Calculated properties

Task: estimate the G₀W₀@r2SCAN + r2SCAN relaxation energies result for interstitial Ta ($\mathrm{Ta_{i}}$) in monoclinic ordered Sc$_{0.125}$Al$_{0.875}$N [No. 8] (chemically ordered alloy) (remark: a lower state may be missing; not converged with the cell's size; spin-orbit coupling matters here, and is left out; less sure for a partly filled d or f shell; the host's gap may be too narrow; not checked against measurements).
Answer: transition level above valence band (0/-1) 4.78 eV

Task: estimate the r²SCAN result for a Re substitutional on Mg ($\mathrm{Re_{Mg}}$) in B1 MgO (net spin moment: 3 μB for charge +2, 2 μB for charge +1) (remark: this method missed its lab check).
Answer: transition level above valence band (+2/+1) 2.92 eV and transition level below conduction band (+2/+1) 2.77 eV

Task: estimate the HSE06 result for a F substitutional on N next to a Cd substitutional on Ga ($\mathrm{F_{N}}$–$\mathrm{Cd_{Ga}}$) in wurtzite GaN (minimum-energy configuration at every charge state) (remark: not checked against measurements).
Answer: transition level above valence band (+1/-1) 3.09 eV, pressure coefficient of the transition level's height above the valence band (+1/-1) 0 meV/GPa and pressure coefficient of the transition level's depth below the conduction band (+1/-1) 39 meV/GPa

Task: estimate the r²SCAN result for N on O's site next to Si on In's site in bixbyite In2O3 [Ia-3] (in its lowest form at each charge) (remark: not checked against measurements).
Answer: transition level above valence band (+4/+3) 0.33 eV, pressure coefficient of the transition level's height above the valence band (+4/+3) -64 meV/GPa and pressure coefficient of the transition level's depth below the conduction band (+4/+3) 97 meV/GPa

Task: estimate the PBEsol on r2SCAN geometries result for an extra Rh atom in amorphous silicon oxycarbide with 9% C and no H (mean over cells' lowest sites) (remark: not checked against measurements; the glass is a bond-switching model; this method may prefer other sites; inside a band).
Answer: transition level above valence band (+3/+2) -0.30 eV and transition level above valence band (+2/+1) -0.03 eV

Q: What does HSE06 give for a B substitutional on O ($\mathrm{B_{O}}$) in rhombohedral AlLaO$_3$ (remark: r2SCAN misplaces the host's 4f levels; an unsure finite-size correction; the host's gap may be too narrow)?
A: The transition level above valence band (+5/+3) is 2.99 eV and the transition level below conduction band (+5/+3) is 2.49 eV.

Task: estimate the DD-r2SCAN result for Si on the N site next to an Al substitutional on Si ($\mathrm{Si_{N}}$–$\mathrm{Al_{Si}}$) in beta-N$_4$Si$_3$ (minimum-energy configuration at every charge state) (remark: the pair may not be bound; not checked against measurements).
Answer: transition level above valence band (+2/0) 2.40 eV, pressure coefficient of the transition level's height above the valence band (+2/0) 30 meV/GPa and pressure coefficient of the transition level's depth below the conduction band (+2/0) -15 meV/GPa

Task: estimate the DD-r2SCAN result for Lu on Hf's site next to S on O's site in monoclinic HfO2 [P21/c] (in its lowest form at each charge) (remark: not checked against measurements).
Answer: transition level above valence band (+1/-1) 2.69 eV, pressure coefficient of the transition level's height above the valence band (+1/-1) -25 meV/GPa and pressure coefficient of the transition level's depth below the conduction band (+1/-1) 32 meV/GPa

Task: estimate the r²SCAN result for an O monovacancy next to a Mg substitutional on Hf ($\mathrm{V_{O}}$–$\mathrm{Mg_{Hf}}$) in ordered Hf$_{0.5}$Zr$_{0.5}$O$_2$ [No. 7] (O site, CN = 2 Hf + 1 Zr, ⟨d⟩ = 2.11 Å, M = 0 μB (q = +2) and 1 μB (q = +1)) (remark: one charge is never the lowest (negative U); this method missed its lab check).
Answer: transition level above valence band (+2/+1) 0.25 eV and transition level below conduction band (+2/+1) 4.21 eV

Task: estimate the HSE06 result for a Si monovacancy next to a Sc substitutional on Si ($\mathrm{V_{Si}}$–$\mathrm{Sc_{Si}}$) in 4H-CSi (hexagonal and quasi-cubic Si sites, net spin 2 μB at charge -1 and 3 μB at charge -2, metastable configuration at charge -1) (remark: the same atoms are lower as another defect; may be a broken-symmetry spin state; the spin is unsure; the pair isn't bound at some charges).
Answer: transition level above valence band (-1/-2) 1.67 eV and transition level below conduction band (-1/-2) 1.47 eV

Task: estimate the HSE06 result for Br on O's site in alpha-Al2O3 [R-3c] (remark: a lower state may be missing; the host's gap may be too narrow; this method missed its lab check).
Answer: transition level above valence band (+1/-1) 7.60 eV and transition level below conduction band (+1/-1) 0.52 eV

Task: estimate the DD-RSH-CAM result for interstitial Ni ($\mathrm{Ni_{i}}$) in yttrium aluminum garnet (Al$_5$O$_{12}$Y$_3$) (remark: a lower state may be missing; less sure for a partly filled d or f shell; the carriers may be the host's own; a charge may not be stable; the host's gap may be too wide; this method missed its lab check).
Answer: transition level above valence band (+4/+3) 0.64 eV and transition level below conduction band (+4/+3) 7.44 eV

Q: What does r2SCAN with HSE06 band edges give for a Co substitutional on Al ($\mathrm{Co_{Al}}$) in cubic ordered In$_{0.25}$Al$_{0.75}$As [No. 215] (chemically ordered alloy) (remark: less sure for a partly filled d or f shell; this method missed its lab check)?
A: The transition level above valence band (+1/0) is 0.23 eV, the transition level below conduction band (+1/0) is 1.92 eV, the transition level above valence band (0/-1) is 0.54 eV and the transition level below conduction band (0/-1) is 1.61 eV.

Q: What does r2SCAN+rVV10 give for Pt atom adsorbed on the surface of a freestanding 1T-ZrS$_2$ monolayer (remark: one charge is never the lowest in HSE06 (negative U); such values missed their lab check)?
A: The transition level above valence band (+1/0) is 0.14 eV, the transition level below conduction band (+1/0) is 1.39 eV and the transition level relative to the vacuum level (+1/0) is -6.66 eV.

Task: estimate the r2SCAN with HSE06 band edges result for Bi on W's site in WO3 [P21/c] (remark: spin-orbit coupling matters here, and is left out; the host's gap is unsure; the carriers probably lie mostly on the host's atoms; this method missed its lab check).
Answer: transition level above valence band (+3/-1) 0.97 eV and transition level below conduction band (+3/-1) 2.13 eV

Q: What does HSE06 give for a F substitutional on O ($\mathrm{F_{O}}$) in m-O$_2$Zr (4e Wyckoff site with mixed coordination by zirconium (3) and oxygen (1), ⟨d⟩ = 2.21 Å over all neighbours) (remark: the host's gap may be too narrow; this method missed its lab check)?
A: The transition level above valence band (+1/0) is 5.13 eV and the transition level below conduction band (+1/0) is 0.16 eV.

Q: What does dielectric-dependent range-separated hybrid r2SCAN give for S atom adsorbed on the surface of a freestanding 1T-PtSe$_2$ monolayer (remark: such values missed their lab check)?
A: The transition level above valence band (0/-1) is 2.65 eV, the transition level below conduction band (0/-1) is -0.17 eV and the transition level relative to the vacuum level (0/-1) is -3.80 eV.

Task: estimate the DD-r2SCAN result for interstitial H next to a Hf substitutional on Al ($\mathrm{H_{i}}$–$\mathrm{Hf_{Al}}$) in wurtzite AlN (minimum-energy configuration at every charge state) (remark: not checked against measurements).
Answer: transition level above valence band (0/-1) 5.97 eV, pressure coefficient of the transition level's height above the valence band (0/-1) 14 meV/GPa and pressure coefficient of the transition level's depth below the conduction band (0/-1) 30 meV/GPa

Task: estimate the r²SCAN result for a Mg substitutional on Si next to a F substitutional on O ($\mathrm{Mg_{Si}}$–$\mathrm{F_{O}}$) in alpha-quartz O$_2$Si [No. 154] (net spin moment: 0 μB for charge +1, 1 μB for charge 0) (remark: it has rearranged away from the named sites; the spin is unsure; one charge would lose its carrier to a band; this method missed its lab check).
Answer: transition level above valence band (+1/0) -0.07 eV and transition level below conduction band (+1/0) 6.68 eV

Task: estimate the HSE06 on r2SCAN geometries result for tin interstitial in hydrogenated SiCN glass, 21 at.% hydrogen (energetically preferred site of each cell, arithmetic mean over cells) (remark: not checked against measurements; the glass is a bond-switching model; the guest binds to a flaw of the glass in some cells; charge or spin leaves the guest in some cells; a charge between them is left out, as it didn't stay on the guest).
Answer: transition level above valence band (+4/+2) 0.44 eV

Task: estimate the r²SCAN result for an O monovacancy next to a N substitutional on O ($\mathrm{V_{O}}$–$\mathrm{N_{O}}$) in C-type O$_3$Sc$_2$ (minimum-energy configuration at every charge state) (remark: not checked against measurements).
Answer: transition level above valence band (0/-1) 3.80 eV, pressure coefficient of the transition level's height above the valence band (0/-1) 3 meV/GPa and pressure coefficient of the transition level's depth below the conduction band (0/-1) 5 meV/GPa

Task: estimate the G₀W₀@r2SCAN + r2SCAN relaxation energies result for a Nb substitutional on Si ($\mathrm{Nb_{Si}}$) in hafnon (HfO$_4$Si) (remark: less sure for a partly filled d or f shell; the host's gap may be too narrow; not converged with the cell's size; not checked against measurements).
Answer: transition level above valence band (+1/0) 5.26 eV

Q: What does r²SCAN give for a Sc substitutional on Zn ($\mathrm{Sc_{Zn}}$) in zinc blende TeZn (net spin moment: 0 μB for charge +1, 1 μB for charge 0) (remark: this method missed its lab check)?
A: The transition level above valence band (+1/0) is 1.51 eV and the transition level below conduction band (+1/0) is 0.29 eV.

Q: What does r2SCAN with HSE06 band edges give for Ag on Al's site in InAlP2 [P-4m2] (remark: not converged with the cell's size; may be too deep; less sure for a partly filled d or f shell; a charge may not be stable)?
A: The transition level above valence band (+1/0) is 0.08 eV and the transition level below conduction band (+1/0) is 2.19 eV.

Q: What does HSE06 give for substitutional Se next to substitutional S ($\mathrm{Se_{Si}}$–$\mathrm{S_{Si}}$) in diamond cubic Si [No. 227] (minimum-energy configuration at every charge state)?
A: The transition level above valence band (+2/+1) is 0.77 eV, the pressure coefficient of the transition level's height above the valence band (+2/+1) is -9 meV/GPa and the pressure coefficient of the transition level's depth below the conduction band (+2/+1) is -8 meV/GPa.

Q: What does HSE06 give for S on P's site next to interstitial H in zinc-blende InP [F-43m] (in its lowest form at each charge) (remark: the pair may not be bound)?
A: The transition level above valence band (+2/0) is 0.83 eV, the pressure coefficient of the transition level's height above the valence band (+2/0) is -38 meV/GPa and the pressure coefficient of the transition level's depth below the conduction band (+2/0) is 127 meV/GPa.

Task: estimate the HSE06 result for a Ba substitutional on Ga ($\mathrm{Ba_{Ga}}$) in cubic ordered Ga$_{0.25}$Al$_{0.75}$P [No. 215] (chemically ordered alloy) (remark: not checked against measurements).
Answer: transition level above valence band (+1/0) 0.44 eV, transition level below conduction band (+1/0) 1.87 eV, transition level above valence band (0/-1) 0.94 eV and transition level below conduction band (0/-1) 1.36 eV

Task: estimate the r²SCAN result for a Cu substitutional on Si ($\mathrm{Cu_{Si}}$) in zinc blende Si$_{0.5}$Ge$_{0.5}$ [No. 216] (chemically ordered alloy, total spin moment of 0 μ_B in the -1 charge state and 1 μ_B in the -2 charge state) (remark: the spin is unsure; this method missed its lab check).
Answer: transition level above valence band (-1/-2) 0.56 eV and transition level below conduction band (-1/-2) 0.22 eV

Q: What does PBEsol on r2SCAN geometries give for Ru interstitial in a-Ge$_2$As$_3$Se$_5$ (energetically preferred site of each cell, arithmetic mean over cells) (remark: not checked against measurements; a learned potential made the glass; the guest binds to a flaw of the glass in some cells; charge or spin leaves the guest in some cells)?
A: The transition level above valence band (0/-1) is 0.80 eV.

Q: What does r²SCAN give for one extra Ir atom in porous carbon-doped silicon oxide (SiCOH) with two methyl groups for each three Si (energetically preferred site of each cell, arithmetic mean over cells) (remark: not checked against measurements; the glass is a bond-switching model; inside a band)?
A: The transition level above valence band (+2/+1) is -0.59 eV.

Task: estimate the DD-RSH-CAM result for an I substitutional on Sb ($\mathrm{I_{Sb}}$) in tetragonal ordered Ga$_{0.5}$Al$_{0.5}$Sb [No. 115] (chemically ordered alloy) (remark: spin-orbit coupling matters here, and is left out).
Answer: transition level above valence band (+2/0) 0.89 eV and transition level below conduction band (+2/0) 0.27 eV

Task: estimate the HSE06 result for Fe on Li's site in ferroelectric LiNbO3 [R3c] (remark: less sure for a partly filled d or f shell; the host's gap is unsure; this method missed its lab check).
Answer: transition level above valence band (+2/+1) 3.18 eV and transition level below conduction band (+2/+1) 1.95 eV